compound & symmetry & functional & remark & net magnetization [μB/atom] \\
\hline
NaTa$_{7}$W$_{10}$Sb$_{2}$ & #123 & r²SCAN & - & 0.00 \\
AlTi$_{33}$N$_{36}$ & #99 & r²SCAN & - & 0.00 \\
Ta$_{4}$Zn$_{2}$C$_{3}$ & #164 & r²SCAN & - & 0.00 \\
Li15FeO7N & Cm & r²SCAN & - & 0.00 \\
PbMg24Zn7O32 & Pm-3m & r²SCAN & - & 0.00 \\
Mg$_{2}$Al$_{6}$B$_{2}$C$_{5}$ & #167 & r²SCAN & - & 0.00 \\
NbTeSeI$_{2}$ & #2 & r²SCAN+rVV10 & - & 0.00 \\
tin hexaselenohypodiphosphate (Sn$_{2}$P$_{2}$Se$_{6}$) & #148 & HSE06+D3 & - & 0.00 \\
Pt10As3Te17 & P1 & r²SCAN & - & 0.00 \\
Co4Be3Ge & Im-3m & r²SCAN & - & 0.00 \\
Fe4GeAs & P-62m & r²SCAN & - & 1.69 \\
tetrahedrite-type Cu$_{12}$Sb$_{4}$Se$_{13}$ & - & r²SCAN & the magnetic order is undecided & 0.06 \\